Simulation summary

At the DFT (LDA) level, Hf3NbC2Si2 (P3m1, No. 156) shows a reflectance R at λ = 589 nm of 49.77 %, a refractive index at 589 nm of 3.474, an optical extinction coefficient at a wavelength of 589 nm of 2.765, a refractive index at 193 nm of 1.931 and an optical extinction coefficient at a wavelength of 193 nm of 2.412.